## AlGaCu2O4 (space group P-3m1), silicon substituting for gallium (Si_Ga), 1 in every 4 substituted
DFT (PBEsol) results
energy of substitution: -0.48 eV

## Zn2ScSbO6 (space group R3)
SOGGA results
computed largest gap near E_F: 2.520 eV
computed HOMO-LUMO energy gap ΔE_HL: 2.520 eV

## AlSr3O4F (space group I4/mcm), potassium substituting for strontium (K_Sr) (10-fold site), 1 in every 12 substituted
hybrid DFT (HSE06) results
remark: doubtful: it includes the strain energy of another functional's geometry
energy of substitution: 4.63 eV

## AgCd2AlS4 (space group I-42m)
r2SCAN+D3(BJ)-ATM results
computed band-gap energy: 1.84 eV

## NiIrSrSb2(100) (space group P4/nmm), 11.4-Å-thick slab
DFT (PBEsol) results
γ_surf: 0.86 J/m2

## Y8PtP3Te4 (space group R-3m)
DFT (PBEsol) results
DOS near E_F (about ±0.4 eV): 0.496 states/eV per atom

## 2H-WSe2, nickel substituting for tungsten (Ni_W), 1 in every 18 substituted
rVV10 results
remark: doubtful: the moment doesn't fit the electron count, so bands are partly filled on this k-mesh
total magnetization of the cell: 1.012 Bohr magnetons
maximum local spin moment: 0.332 Bohr magnetons

## CoNbHfSi2(010) (space group C2/m), 7.6-Å-thick slab
r2SCAN+rVV10 results
DOS near E_F (about ±0.2 eV): 0.713 states/eV per atom

## YBCO-124 (Ba2YCu4O8)
AM05 results
DOS near E_F (about ±0.4 eV): 0.242 states/eV per atom

## La2SrO4 (space group Fd-3m), hafnium substituting for lanthanum (Hf_La), 1 in every 8 substituted
DFT (PBEsol) results
energy of substitution: 0.74 eV

## Ca2Ge3O8(110) (space group C2/m), 10.3-Å-thick slab
hybrid DFT (HSE06) results
computed direct gap E_g,dir: 4.862 eV

## WLiRbO4(100) (space group I-4), 8.6-Å-thick slab
DFT (PBEsol) results
ionisation energy: 7.03 eV

## In7Pd2Ca(100) (space group I4/mmm), 6.9-Å-thick slab
rev-vdW-DF2 results
DOS near E_F (about ±0.2 eV): 0.632 states/eV per atom

## PtLaMg (space group P4/nmm), iridium substituting for platinum (Ir_Pt), 1 in every 8 substituted
hybrid DFT (HSE06) results
DOS near E_F (about ±0.4 eV): 0.514 states/eV per atom

## AlRbO2 (space group I-42d)
SevenNet-l3i5 (machine-learned potential) results
lowest q = 0 optical phonon frequency ν_opt (minus sign if imaginary): 60.92 cm^-1

## Ba2GeNAs(010) (space group P21/m), 8.4-Å-thick slab
DFT (LDA) results
CBM depth below vacuum: 2.42 eV

## CdPb3S2Se2 (space group R-3m)
DFT (PBEsol) results
directionally averaged hole effective mass (harmonic mean): 0.334 m0
arithmetic mean of the Voigt and Reuss shear moduli: 24.14 GPa
E_VRH: 64.04 GPa
single-crystal elastic constant C11: 87.95 GPa
single-crystal elastic constant C12: 48.55 GPa

## Nb6TaC2N5 (space group P-6m2), oxygen substituting for nitrogen (O_N) (site 1 of 3), O doping level: 6.67%
r2SCAN+D3(BJ)-ATM+SOC results
DOS near E_F (about ±0.4 eV): 0.324 states/eV per atom

## GaZr4Ge7 (space group C2), zinc substituting for gallium (Zn_Ga), 1 in every 4 substituted
hybrid DFT (HSE06) results
energy of substitution: 0.45 eV

## Ni4ZrSc2Si4 (space group Immm), lead substituting for silicon (Pb_Si) (6-fold site), 1 in every 16 substituted
hybrid DFT (HSE06) results
DOS near E_F (about ±0.4 eV): 0.364 states/eV per atom

## In4MgCa3 (space group P4/mmm)
DFT (PBEsol) results
E_f: -0.42 eV atom⁻¹

## M'-type TaYO4, cadmium substituting for yttrium (Cd_Y), 1 in every 4 substituted
DFT (PBEsol) results
energy of substitution: 8.99 eV

## AlV3 (space group P4/mmm), chromium substituting for vanadium (Cr_V) (9-fold site), 1 in every 24 substituted
hybrid DFT (HSE06) results
energy of substitution: 1.55 eV

## SrPO3F (space group P21/c), neutral Sr vacancy, 24-atom cell, from the pure elements
TM results
remark: doubtful: it includes the strain energy of another functional's geometry
formation energy: 11.29 eV